DFT-r2SCAN predicts that Ca2CdWO6 (calcium cadmium tungsten oxide) [R3, rhombohedral] has a static permittivity of 17.5.
DFT-r2SCAN gives niobium monotelluride (NbTe) [P-6m2, hexagonal] a calculated band gap of 0.00 eV.